DFT results

crystal; system; functional; remark; result
amorphous HfO2 film surface with an areal OH density of 6.7/nm²; "HfI4 adsorbed on a full inhibitor layer of acetylacetone (enol) (bound by Hacac + OH* → C5H7O2* + H2O; 3.3 per nm²), surface cell area 1.19 nm²"; optB88-vdW//r²SCAN+rVV10; "not checked against measurements; one patch of a glass that a learned potential made; the adsorbed precursor has a lower state, perhaps behind a barrier"; molecular adsorption energy (negative if bound) -0.74 eV
gaseous In(NMe2); name: (dimethylamido)indium; ωB97M-V//ωB97X-D3(BJ); "not checked against measurements; more diffuse functions might bind the anion more"; "adiabatic electron affinity 0.12 eV; anion vertical detachment energy 0.12 eV"